Simulation summary

Ge3Si3N8 in R3 (under uniaxial strain of +1.5% in the [0001] direction) was studied in mBJ, where its computed smallest direct gap equals 4.013 eV.